Calculated properties

r2SCAN+rVV10, averaged at 300 K gives Pb2Cd(PO4)2 (C2/c) a mean hole mass of 3.84 mₑ.
r2SCAN+rVV10, averaged at 300 K predicts that BeGa2Br4 (P21) has a mean hole mass of 1.66 mₑ.
r2SCAN+rVV10, averaged at 300 K gives Na2SnCl6 (sodium hexachlorostannate) (R-3) a mean hole mass of 4.32 mₑ.
a calculation of effective masses (r2SCAN on HSE06+D3's structure, without spin-orbit coupling) gives PbSbO3Cl (R-3) a mean hole mass of 4.39 mₑ, a density-of-states mass of the electrons of 0.50 mₑ, an electron mass in the lightest direction of 0.49 mₑ, an electron mass in the heaviest direction of 0.52 mₑ, an electrons' distance to the next band at their edge of 1.35 eV and a density-of-states mass of the holes of 4.06 mₑ.
a calculation of effective masses (r2SCAN on HSE06+D3's structure, without spin-orbit coupling) gives scheelite-type PbWO4 (I41/a) a mean hole mass of 1.61 mₑ, a density-of-states mass of the electrons of 4.53 mₑ, an electron mass in the lightest direction of 0.76 mₑ, an electron mass in the heaviest direction of 18.08 mₑ, an electrons' distance to the next band at their edge of 0.59 eV and a density-of-states mass of the holes of 4.71 mₑ.
r2SCAN+rVV10, averaged at 300 K gives BiCdO2Cl (Cmcm) a mean hole mass of 1.46 mₑ.
r2SCAN+rVV10, averaged at 300 K predicts that CaSnO3 (calcium stannate) (R3c) has a mean hole mass of 2.46 mₑ.
r2SCAN+rVV10, averaged at 300 K predicts that Tl2PdCl3F (Amm2) has a mean hole mass of 0.64 mₑ.